First-principles data

According to ωB97M-V/SMD//B3LYP-D4 with no outer waters, aqueous [Fe(C7H4O3)(H2O)4]⁺ (octahedral, sextet, ligand bound by 1 carboxyl O and 1 phenolic O; ligand, in any protonation state: salicylate) has a WBI(Fe–O), ligand phenolic group of 0.56, a Wiberg index of the iron–carboxyl oxygen bond of 0.39, a min. Fe–O(aqua) Wiberg bond order (WBO) of 0.17 and a largest Fe–water Wiberg bond order of 0.20.